Calculations on oxygen vacancy near the a-Al$_2$O$_3$/a-SiO$_2$ interface (z = 4.4 Å into a-Al$_2$O$_3$ (z = 0 at interface 1), bonding neighbors: 3 Al) with HSE06 (remark: one site in one model; includes a wider rearrangement of the stack; not converged with the cell's size; a lower structure may be missing; this method missed its lab check) yield a defect effective U parameter centered on charge state +1 of -0.31 eV.
With TASK, we obtain for a Ge vacancy near the interface of SiO2 on Si0.75Ge0.25(001) strained to Si (6.3 Å into the Si0.75Ge0.25 from interface 1, at a site bonded to 1 Ge + 3 Si) (remark: one site in one model; a nearby site is lower; a lower state of another sort isn't counted; the same calculation in HSE06 missed its lab check) a defect effective U parameter centered on charge state 0 of 0.39 eV.